Computed values

monoclinic KSe3 in C2, monoclinic by r2SCAN+rVV10 → bandgap pressure coefficient α_P -300 meV/GPa, calculated hydrostatic deformation potential of the gap (dE_g/dlnV) 3.67 eV, calculated slope of the minimum direct gap vs. ln(V/V_0) 4.01 eV, bulk modulus (K) 12.3 GPa
monoclinic Mg2CoWO6 in P2_1/c, monoclinic by r2SCAN+U → bandgap pressure coefficient α_P -20.2 meV/GPa, calculated hydrostatic deformation potential of the gap (dE_g/dlnV) 3.07 eV, calculated slope of the minimum direct gap vs. ln(V/V_0) 3.28 eV, d ln μ/d ln V of the magnetic moment μ 0.03, bulk modulus (K) 152 GPa
rhombohedral LaAuO in R-3m, rhombohedral by r²SCAN → bandgap pressure coefficient α_P -35.4 meV/GPa, calculated hydrostatic deformation potential of the gap (dE_g/dlnV) 3.01 eV, calculated slope of the minimum direct gap vs. ln(V/V_0) 0.53 eV, bulk modulus (K) 85.0 GPa
monoclinic FeMoO4F in C2/c, monoclinic by r2SCAN+U → bandgap pressure coefficient α_P 16.9 meV/GPa, calculated hydrostatic deformation potential of the gap (dE_g/dlnV) -0.43 eV, calculated slope of the minimum direct gap vs. ln(V/V_0) -0.99 eV, d ln μ/d ln V of the magnetic moment μ 0.02, bulk modulus (K) 25.3 GPa
tetragonal Ba2CuScO4 in P4/mmm, tetragonal by r²SCAN → bandgap pressure coefficient α_P 12.1 meV/GPa, calculated hydrostatic deformation potential of the gap (dE_g/dlnV) -1.17 eV, calculated slope of the minimum direct gap vs. ln(V/V_0) -1.46 eV, bulk modulus (K) 97.1 GPa
half-Heusler GdNiBi by r²SCAN → bandgap pressure coefficient α_P 3.9 meV/GPa, calculated hydrostatic deformation potential of the gap (dE_g/dlnV) -0.33 eV, calculated slope of the minimum direct gap vs. ln(V/V_0) -7.16 eV, d ln μ/d ln V of the magnetic moment μ 0.07, bulk modulus (K) 85.4 GPa
orthorhombic C10H10CoI in Cmcm, orthorhombic by r2SCAN+rVV10 → bandgap pressure coefficient α_P -10.5 meV/GPa, calculated hydrostatic deformation potential of the gap (dE_g/dlnV) 0.11 eV, calculated slope of the minimum direct gap vs. ln(V/V_0) 0.11 eV, bulk modulus (K) 11.0 GPa
hexagonal LiTl3Mo2O8 in P6_3mc, hexagonal by r²SCAN → bandgap pressure coefficient α_P -107 meV/GPa, calculated hydrostatic deformation potential of the gap (dE_g/dlnV) 3.74 eV, calculated slope of the minimum direct gap vs. ln(V/V_0) 4.15 eV, bulk modulus (K) 34.9 GPa
rhombohedral LuCuO2 in R-3m, rhombohedral by r²SCAN → bandgap pressure coefficient α_P 21.7 meV/GPa, calculated hydrostatic deformation potential of the gap (dE_g/dlnV) -2.85 eV, calculated slope of the minimum direct gap vs. ln(V/V_0) 0.65 eV, bulk modulus (K) 131 GPa
tetragonal BiAlO3 in P4mm, tetragonal by r²SCAN → bandgap pressure coefficient α_P 5.1 meV/GPa, calculated hydrostatic deformation potential of the gap (dE_g/dlnV) -0.50 eV, calculated slope of the minimum direct gap vs. ln(V/V_0) 0.70 eV, bulk modulus (K) 98.4 GPa
tetragonal ErBi2O4Br in P4/mmm, tetragonal by r²SCAN (remark: 4f levels left out) → bandgap pressure coefficient α_P -35.9 meV/GPa, calculated hydrostatic deformation potential of the gap (dE_g/dlnV) 2.44 eV, calculated slope of the minimum direct gap vs. ln(V/V_0) 1.63 eV, bulk modulus (K) 68.1 GPa
triclinic RePCl9 in P-1, triclinic by r2SCAN+rVV10 → bandgap pressure coefficient α_P -49.2 meV/GPa, calculated hydrostatic deformation potential of the gap (dE_g/dlnV) 0.72 eV, calculated slope of the minimum direct gap vs. ln(V/V_0) 0.67 eV, d ln μ/d ln V of the magnetic moment μ 0.05, bulk modulus (K) 14.5 GPa
orthorhombic CsHoCoSe3 in Cmcm, orthorhombic by r2SCAN+rVV10 (remark: 4f levels left out; 4f moments left out) → bandgap pressure coefficient α_P -36.2 meV/GPa, calculated hydrostatic deformation potential of the gap (dE_g/dlnV) 1.05 eV, calculated slope of the minimum direct gap vs. ln(V/V_0) 1.05 eV, d ln μ/d ln V of the magnetic moment μ 0.14, bulk modulus (K) 28.9 GPa
monoclinic Ba2Cu2ZrSe5 in C2/m, monoclinic by r2SCAN+rVV10 → bandgap pressure coefficient α_P -38.9 meV/GPa, calculated hydrostatic deformation potential of the gap (dE_g/dlnV) 2.07 eV, calculated slope of the minimum direct gap vs. ln(V/V_0) 1.55 eV, bulk modulus (K) 53.3 GPa
monoclinic TlDyP2Se6 in P2_1, monoclinic by r2SCAN+rVV10 (remark: 4f levels left out) → bandgap pressure coefficient α_P -104 meV/GPa, calculated hydrostatic deformation potential of the gap (dE_g/dlnV) 3.00 eV, calculated slope of the minimum direct gap vs. ln(V/V_0) 2.61 eV, bulk modulus (K) 28.9 GPa
triclinic C20H24CuN18O8 in P-1, triclinic by r2SCAN+rVV10 → bandgap pressure coefficient α_P 9.1 meV/GPa, calculated hydrostatic deformation potential of the gap (dE_g/dlnV) -0.17 eV, calculated slope of the minimum direct gap vs. ln(V/V_0) -0.21 eV, bulk modulus (K) 18.5 GPa